We ran rev-vdW-DF2 on the reaction MoO(EtCp)* → Mo(EtCp)* + O* on Mo(110) (remark: this method missed its lab check) and found that its activation energy (Ea) relative to the adsorbed reactant state is 0.80 eV.
We ran HSE06 on r2SCAN geometries on an O atom (bonded to 1 In and 2 Zn; 3.08 Å from the defect) at an O vacancy holding one H (charge -1; as H on metal; the missing O was bonded to 1 In, 2 Ga and 1 Zn; nearest metals Ga at 1.8 Å, In at 2.5 Å, Ga at 2.5 Å, Zn at 2.7 Å and Zn at 2.9 Å) in InGaZnO4 (amorphous, low density, 5.53 g/cm³) (remark: such values missed their lab check; a learned potential made the glass; it may ionize in a larger cell; metals trap two of the electrons, and in HSE06 such forms are almost never as stable as charge +1; includes a lasting rearrangement of the glass) and found that its ¹⁷O quadrupolar coupling constant C_Q is 5.80 MHz.